Task: estimate the DFT (r2SCAN) result for monoclinic Sc6InGa2S3 (C2/m).
Answer: lowest optical phonon at the zone centre (negative if imaginary) 50.63 cm⁻¹

Q: What does DFT (r2SCAN) give for cubic Cs2HfBr6?
A: The lowest optical phonon at the zone centre (negative if imaginary) is 31.58 cm⁻¹, the mean lattice thermal conductivity at 300 K is 0.284 W/(m K) and the mean lattice thermal conductivity at 300 K with a single isotope of each element is 0.284 W/(m K).

Task: estimate the hybrid DFT (HSE06) result for tetragonal Ni2AuGa (P4/mmm) ((001) in-plane biaxial strain of +2.4%, no out-of-plane cell relaxation).
Answer: lowest optical phonon at the zone centre (negative if imaginary) 81.63 cm⁻¹

Q: What does optB88-vdW give for orthorhombic WAlS4 (Cmmm) ([100]–[001] shear strain: +3.6%)?
A: The lowest optical phonon at the zone centre (negative if imaginary) is -127.2 cm⁻¹.